Within r2SCAN+rVV10//rev-vdW-DF2, the reaction NH2* + O* → NH* + OH* on Al/Rh-terminated RhAl(110) (remark: not checked against measurements) is found to have a ΔrE for separately adsorbed species of 0.12 eV.
Within r2SCAN+rVV10//rev-vdW-DF2, the elementary step SiHI2* + * → SiI2* + H* on Mo(111) (remark: not checked against measurements) is found to have a ΔrE for separately adsorbed species of -0.40 eV.
The reaction C6H13S* → C6H12 + SH* at a full inhibitor layer of hexanethiol (bound by HexSH → C6H13S* + ½ H2; 6.1 per nm²) on bare (111) face of copper (1.48 nm² supercell) was studied in rev-vdW-DF2//r2SCAN+rVV10 (remark: r2SCAN+rVV10 missed its lab check on layers' densities and losses), where its reaction energy ΔE, products fully separated equals 1.61 eV.
loss of one Cl atom from adsorbed MoOCl4 to the surface, forming MoOCl3* and Cl*, on Si-terminated MoSi2(112) in the tetragonal phase was studied in r2SCAN+rVV10//rev-vdW-DF2 (remark: this method puts whole depositions too far uphill; the surface itself rearranges), where its ΔrE for separately adsorbed species equals -1.49 eV.
the elementary step IrO2* + * → IrO* + O* on Ir(111) was studied in rev-vdW-DF2 (remark: this method puts whole depositions too far uphill), where its ΔrE for separately adsorbed species equals -0.39 eV.
the surface reaction C2H5* + O* ⟶ CH3CH* + OH* on the Rh(111) slab was studied in optB88-vdW//rev-vdW-DF2 (remark: not checked against measurements), where its ΔrE for separately adsorbed species equals 0.07 eV.
SiCl3_ad → SiCl2_ad + Cl_ad on TiSi2(021) (C49 phase, Si termination, axes b > c > a) was studied in RPBE//rev-vdW-DF2 (remark: not checked against measurements), where its ΔrE for separately adsorbed species equals -0.47 eV.
The reaction Si-O + NH3 → Si-NH2 + H-O of one molecule with one Si-O bond in normal-density SiO2 continuous random network generated by bond switching (3 typical bonds, averaged) was studied in PBE0-D3(BJ) on r2SCAN+rVV10 geometries (remark: the same calculation in r2SCAN+rVV10 missed its lab check on reaction energies; the glass is a bond-switching model; at some sites the attacked bond doesn't fully break), where its energy change on reaction, starting from the free gas and the gas-free glass (negative when favoured) equals 1.19 eV.
Within RPBE//r2SCAN+rVV10, the reaction N-SiH3* + N → N-SiH2* + NH (hydrogen abstraction by a radical; following N-H* + SiH3(NiPr2) → N-SiH3* + HNiPr2; the grafted Si is bonded to one NH of the surface) on β-Si3N4(0001) functionalized with 6.0 NH2 and 6.0 NH per square nanometer (1.50 nm² supercell) (remark: not checked against measurements) is found to have a reaction energy after byproduct desorption, relative to the separated reactants of 0.00 eV, a ΔE_rxn from separated reactants to products still adsorbed on the surface of -0.02 eV and an E_des of the gas-phase product of 0.02 eV.
*Mo(HCl)(NH)Cl4 → *Mo(NH)Cl4 + *HCl on β-Mo2N(001) (Mo/N-terminated) was studied in rev-vdW-DF2 (remark: this method puts whole depositions too far uphill), where its ΔrE for separately adsorbed species equals -1.64 eV.
the reaction Co(EtCp)2* → Co(EtCp)* + (EtCp)* on Al/Co-terminated CoAl(110) was studied in rev-vdW-DF2 (remark: this method puts whole depositions too far uphill), where its ΔrE for separately adsorbed species equals -1.36 eV.
Within rev-vdW-DF2, the ligand dissociation step CpAl(CH3CH(CH2)CH3) → Al(CH3CH(CH2)CH3) + Cp on IrAl(110) (Al/Ir-terminated, all species adsorbed) (remark: this method puts whole depositions too far uphill) is found to have a ΔrE for separately adsorbed species of 0.10 eV.
Within RPBE//rev-vdW-DF2, the reaction Ru(acac)2(CO)2* + O* → Ru(CH3C(O)CHC(CH2)O)(acac)(CO)2* + OH* on Ru(10-15) (acac: acetylacetonate) (remark: this method puts whole depositions too far uphill) is found to have a ΔrE for separately adsorbed species of -1.08 eV.
Within rev-vdW-DF2, the elementary step C2H5* + * → CH3CH* + H* on Pt(111) (remark: not checked against measurements) is found to have a ΔrE for separately adsorbed species of -0.01 eV.
Within r2SCAN+rVV10, the etch step *WF + *F → WF2(g) (the W is an adatom, and takes F from the terrace) on F-covered W(110) (3.5 F atoms per nm² on the terrace) (1.13 nm² surface cell) (remark: not checked against measurements) is found to have a reaction energy to the adsorbed products, before desorption of -0.19 eV and an E_rxn to the adsorbed product (lowest-energy configuration found) of -0.24 eV.
Within ωB97M-V//r2SCAN+rVV10, the ligand transfer F* + BCl3 → Cl* + BFCl2, which hands Cl to a top Al atom (originally bonded to 3 O and 3 F; already with 2 Cl in place of as many F) on fluorinated α-phase Al2O3(0001) with 15.3 F per square nanometre (1.37 nm² surface cell) (remark: not checked against measurements; a surface atom is also pulled from its site) is found to have a reaction energy to the adsorbed products, referenced to the separated reactants, excluding desorption of 1.13 eV.
Within RPBE//rev-vdW-DF2, the Ti(CH2)_ads → Ti_ads + CH2_ads step on the N/Ti-terminated TiN(100) surface (remark: this method puts whole depositions too far uphill) is found to have a ΔrE for separately adsorbed species of 1.86 eV.
The reaction Si-O + H2 → Si-H + H-O of one molecule with one Si-O bond in Si2N2O (amorphous) (one site selected for low final-state energy, d(Si–O) = 1.68 Å, ∠Si–O–Si = 89°, attacked Si with 3 O and 1 N neighbors, leaving O with 2 Si) was studied in r2SCAN on r2SCAN+rVV10 geometries (remark: the same calculation in r2SCAN+rVV10 missed its lab check on reaction energies; a learned potential made the glass; other bonds change too), where its energy change on reaction, starting from the free gas and the gas-free glass (negative when favoured) equals 0.04 eV.
Within HSE06-D3(BJ)//r2SCAN+rVV10 with a CCSD(T) cluster correction, the reaction Cl* + H* → HCl(g) (recombinative desorption) at the two atoms of one dimer (Si-Cl and Si-H) on Si(001)-2×1, otherwise covered with H, at +3.0% in-plane strain (2.51 nm² surface cell) (remark: not checked against measurements) is found to have a reaction energy including product desorption of 2.89 eV, a reaction energy to the adsorbed products, before desorption of 2.73 eV and a desorption energy of the gas-phase product of 0.16 eV.
the surface reaction Al(CH3CH(CH2)CH3)2(Me-amd)(ads) → Al(CH3CH(CH2)CH3)2(ads) + Me-amd(ads) on NiAl(110) with Al/Ni termination (Me-amd: N,N'-dimethylacetamidinate) was studied in optB88-vdW//rev-vdW-DF2 (remark: this method puts whole depositions too far uphill), where its ΔrE for separately adsorbed species equals -0.02 eV.
The reaction Si-O + HF → Si-F + H-O of one molecule with one Si-O bond in amorphous Hf2Si2O5N2 (at one 1.6 Å bond picked for a low transition state, with the attacked Si bonded to 3 O and 1 N, and the leaving O to 1 Si and 1 Hf at an angle of 137° to the bond) was studied in r2SCAN on r2SCAN+rVV10 geometries (remark: the same calculation in r2SCAN+rVV10 missed its lab check on reaction energies; a learned potential made the glass; other bonds change too; the search is unsure in glasses with a metal; the attacked bond doesn't fully break), where its energy change on reaction, starting from the free gas and the gas-free glass (negative when favoured) equals -0.68 eV.
the reaction Al(CH3CH(CH2)CH3)2F* → Al(CH3CH(CH2)CH3)2* + F* on Al-terminated Al3Ta(110) was studied in r2SCAN+rVV10//rev-vdW-DF2 (remark: this method puts whole depositions too far uphill), where its ΔrE for separately adsorbed species equals 0.83 eV.
The reaction Hf(NEtMe)4 → HfC12H32N4(H)* (in which the surface's O-H bond parts, with what it took from the surface in brackets; Hf(NEtMe)4 = tetrakis(ethylmethylamido)hafnium) at a full inhibitor layer of butanethiol (bound by BuSH + OH* → C4H9S* + H2O; 3.3 per nm²), less one molecule per cell, on amorphous HfO2 surface with an OH density of 6.7 nm⁻² (1.19 nm² supercell) was studied in rev-vdW-DF2//r2SCAN+rVV10 (remark: not checked against measurements; one patch of a glass that a learned potential made), where its final-state energy with products adsorbed, relative to reactants at infinite separation equals -1.44 eV.
The reaction O-H* + Ru(EtCp)2 → O-Ru(EtCp)* + EtCpH (Ru(EtCp)2 = bis(ethylcyclopentadienyl)ruthenium) at a full inhibitor layer of butylphosphonic acid (bound by BuPO3H2 + OH* → PC4H10O3* + H2O; 1.4 per nm²), less one molecule per cell, on amorphous WO3 with 4.1 OH per nm² (a model of tungsten's native oxide) (1.46 nm² cell) was studied in rev-vdW-DF2//r2SCAN+rVV10 (remark: not checked against measurements; one patch of a glass that a learned potential made; the separated products may be too high), where its net reaction energy with reactants and products at infinite separation equals 0.61 eV.